Ag2MnPbTe4 (space group I-42m) was studied in WC, where its E_f equals 0.0 eV/atom. Within PBEsol, Ge3Sn (space group P-6m2) is found to have an E_f of 0.1 eV/atom.